DFT results

When NbS in P-6m2 is calculated with anisotropic Eliashberg theory in PBEsol, the superconducting temperature by anisotropic Eliashberg theory is 3.9 K.
We ran r²SCAN+rVV10 on AuTlPo in Pmma and found that its net magnetic moment is 0.00 μB/atom.
We ran HSE on NaSrBO3 in Pnma and found that its net magnetic moment is 0.00 μB/atom.
When brucite-type Zn(OH)2 is calculated with r²SCAN+rVV10, the density-of-states mass of the electrons is 0.36 mₑ, the electron mass in the lightest direction is 0.33 mₑ, the electron mass in the heaviest direction is 0.45 mₑ, the electrons' distance to the next band at their edge is 4.18 eV, the density-of-states mass of the holes is 6.02 mₑ and the hole mass in the lightest direction is 1.09 mₑ.
We ran r²SCAN+rVV10 on PbMgSb2I4 in P3m1 and found that its volume is 37.3 Å³/atom.
We ran a relaxation time of 10 fs in r²SCAN on Hg5O2 in P-1 (temperature: 600, doping: 20) and found that its peak power factor with holes at 600 K for 10 fs is 57.9 μW/(cm K²).
When Li2OsP2 in P4/mbm is calculated with r²SCAN, the highest vibration at Γ, without the longitudinal shift is 505 cm⁻¹, the lowest optical vibration is 100 cm⁻¹ and the root-mean-square frequency of the vibrations is 314 cm⁻¹.
We ran PBEsol, for the best-conducting or the mean polarisation on ZrAlSb in Pnma (wavelength: 633, thickness: 10) and found that its energy of the lowest plasmon for the best-conducting or the mean polarisation is 16.26 eV.